DFT results

| Crystal | Space group | Case | Theory | Remark | Result |
|---|---|---|---|---|---|
| beta-MoGe2 | I4/mmm | Pb substituting for Mo, 6.25% Pb | r²SCAN+SOC | - | N(E) within ~0.4 eV of EF 0.288 states/eV per atom |
| Al₁₀Co₈CuIr | P2/m | - | r²SCAN | - | enthalpy of formation -0.6 eV/atom |
| Al3AsSb2 | P63mc | (10-10) surface, 7.3 Å film | HSEsol | - | E_vac − E_VBM 5.3 eV |
| CaMg₃Sr₂ | - | thin film exposing the (110) face, ~9 Å thick, indexed on the ordered crystal's axes, outermost Ca replaced by Y | HSE | - | theoretical electronic band gap 0.0 eV |
| Bi₂CdSn | I4̄2d | (110) facet, 9.5-Å-thick slab | HSE | - | theoretical electronic band gap 0.4 eV |
| SiSrZn | P6₃/mmc | (112̄0) facet, 8.5-Å-thick slab | PET-OMAD-S (machine-learned potential) | - | surface energy 1.0 J m⁻² |
| Al₃TaTi₂ | Cmmm | neutral Ti-site vacancy (V_Ti), 36-atom host supercell | GGA-PBEsol | - | N(E) within ~0.4 eV of EF 0.724 states/eV per atom |
| NbPd5Al | P4/mmm | neutral Pd-on-Al antisite, 28-atom cell | GGA-PBEsol | - | N(E) within ~0.4 eV of EF 0.292 states/eV per atom |
| CuNb₂ | I4/mcm | (101) facet, 9.5-Å-thick slab | r²SCAN+SOC | doubtful: it includes the strain energy of another functional's geometry | surface energy 2.4 J m⁻² |
| AcZnAsO | P4/nmm | - | r²SCAN | - | enthalpy of formation -2.1 eV/atom |
| CaZnIn4 | Cmcm | - | MACE-MPA-0 (machine-learned potential) | - | enthalpy of formation -0.2 eV/atom |
| MnCo5Ga6 | Immm | (001) surface, 6.0 Å film | r²SCAN+rVV10 | doubtful | N(E) within ~0.2 eV of EF 0.343 states/eV per atom; DOS spin polarization near EF -0.26 %; maximum site-projected spin moment 3.599 μ_B |
| ordered HgSe₀.₂₅Te₀.₇₅ | P4̄m2 | I on the Se site (I_Se), 1 out of 4 | optB88-vdW | - | theoretical energy gap between occupied and unoccupied states 0.000 eV |
| bcc vanadium | - | - | GGA-PBEsol | - | N(E) within ~0.4 eV of EF 1.634 states/eV per atom |
| HfKLaO₆Zr | Cm | - | DFT-LDA | - | theoretical electronic band gap 3.6 eV |
| F₆HgNi | R3̄ | Ga on the Hg site (Ga_Hg), 1 out of 4 | TPSS | doubtful: it includes the strain energy of another functional's geometry | substitutional energy -4.3 eV |
| ordered Hg₀.₂₅Zn₀.₇₅Se | P3m1 | (112̄0) facet, 6.1-Å-thick slab | N12 | - | E_vac − E_VBM 5.6 eV |
| SrTl | Pm-3m | (110) surface, 8.5 Å film | GGA-PBEsol | - | N(E) within ~0.2 eV of EF 0.835 states/eV per atom |
| ZnSiO3 | R32 | neutral O vacancy (2-fold site), 40-atom cell | GGA-PBEsol | - | theoretical widest DOS gap near the Fermi level EF 2.175 eV; theoretical energy gap between occupied and unoccupied states 2.175 eV |
| Cd₂HgSe₃ | I4̄m2 | - | r²SCAN | - | a-axis lattice constant 4.356 Å; unit-cell edge length c 18.44 Å |
| W2CoNi2Si4 | Imm2 | - | r²SCAN | - | enthalpy of formation 0.0 eV/atom |
| Te₂Y | P4/nmm | (100) facet, 15.3-Å-thick slab | r²SCAN | - | work function φ 5.0 eV |
| Cu₂Ge₃Sr₃ | Cmcm | (110) facet, 7.9-Å-thick slab | r²SCAN | - | mean nearest-neighbour distance 2.637 Å; slab thickness between the outermost nuclei 6.359 Å; shortest interatomic distance 2.340 Å |
| S₈Zr₅ | C2/m | neutral Zr-site vacancy (V_Zr) (site 3 of 3), 26-atom host supercell | r²SCAN | - | N(E) within ~0.4 eV of EF 0.316 states/eV per atom |